First-principles data

## Ti on the Ni site at the coincidence interface between NiAl(110) and Si-terminated 3C-SiC(111), most stable site, one solute atom per 1.16 nm², matched at 10:14 surface cells, rotated by 10.9°, SiC strained by 1.4% and -0.6%
r2SCAN results
remark: an idealized interface, with no sites tried inside the SiC
closest Ti-C separation at the solute atom: 2.37 Å
closest Ti-Al separation at the solute atom: 2.62 Å
closest Ti-Si separation at the solute atom: 2.63 Å
closest Ti-Ni separation at the solute atom: 2.79 Å
Q_Bader(Ti solute): 1.04 e
Hirshfeld magnetic moment of the titanium solute: 0.00 μ_B